PBEsol run on Nb4MoN5 in R-3m, pressurized to 20 GPa (remark: doubtful) finished: DOS near EF (about ±0.2 eV) = 0.452 states/eV per atom
GW (G0W0 from PBE) run on GaAsP2Se6 in R3 finished: theoretical lowest direct bandgap = 1.336 eV
PW91 run on C14 NbCo2 in P63/mmc finished: DOS near EF (about ±0.4 eV) = 1.532 states/eV per atom, spin polarization around the Fermi energy = -7.51 %, highest spin moment of any atom = 0.779 Bohr magnetons
PBE run on Ga7Te10 in R32, -1% biaxial strain in the (0001) plane finished: strain perpendicular to the (0001) plane = 0.363 %
PBE run on SnGe2SiO8 in Pmmm, uniaxial [010] strain of +1% finished: lattice parameter a = 2.932 Å, cell parameter along the b axis = 6.402 Å, length of lattice vector c = 6.466 Å, mass per unit volume = 5.746 g/cm3, mean NN distance = 1.883 Å, shortest Si nearest-neighbour distance = 1.799 Å
PET-OMat-S (machine-learned potential) run on ScAg2 in I4/mmm, +1.5% strain along the [110] axis, no transverse cell relaxation finished: lowest zone-center optical phonon frequency (negative if imaginary) = 109.5 cm^-1
PET-MAD-S 1.6 (machine-learned potential) run on Na3LiS4 in P-6m2, uniaxial [0001] strain of -1% finished: mean atomic volume = 20.6 Å³ per atom
PBE run on Ni2GeSi in Pmc21 finished: lattice parameter a = 3.414 Å, cell parameter along the b axis = 5.747 Å, length of lattice vector c = 5.295 Å, mass per unit volume = 6.972 g/cm3, mean NN distance = 2.319 Å, shortest Si nearest-neighbour distance = 2.291 Å
SCAN run on RuNbO4 in Cmmm finished: theoretical band gap Eg = 0.00 eV
r2SCAN run on Ca6Bi3Br2Cl in P31m finished: average electron effective mass = 0.26 m_e
PBE run on TiRuIrAl in P4mm, +2% strain along the [110] axis, no transverse cell relaxation finished: lowest zone-center optical phonon frequency (negative if imaginary) = 128.8 cm^-1
r2SCAN run on RhAl in Pm-3m, on the lattice of NiAl finished: mean NN distance = 2.478 Å, average distance from the Rh site to its 8 nearest neighbors = 2.478 Å
LDA run on BaMg14Ga in Amm2, biaxially strained by -0.5% in the (010) plane finished: longest center-to-vertex distance in the Mg coordination polyhedron = 3.430 Å, strain perpendicular to the (010) plane = 0.395 %
GW (G0W0 from PBEsol) run on 4H-SiC in P63mc, biaxially strained by +1% in the (10-10) plane finished: theoretical lowest direct bandgap = 4.249 eV [experiment: unstrained SiC (3C, F-43m): smallest direct gap = 6.0 eV (298 K)]
PBE+U run on MgCoBO4 in Ccc2 finished: highest spin moment of any atom = 2.920 Bohr magnetons
r2SCAN run on hcp Zn in P63/mmc finished: DOS near EF (about ±0.2 eV) = 0.169 states/eV per atom, Fermi velocity averaged over the Fermi surface = 15.00 10⁵ m/s